DFT results

Within rev-vdW-DF2, an ordered monolayer of the carboxylic acid C13H10O2 (R-COOH → RCOO* + ½ H2, R = biphenyl-4-yl) on bare Mo(110) (remark: this kind of calculation missed its lab check; at one density or more, a carboxylate has bent over, and binds through its carbon too) is found to have a grafting density giving the lowest per-molecule energy (of 3.58, 4.09 and 4.77) of 3.58 molecules/nm².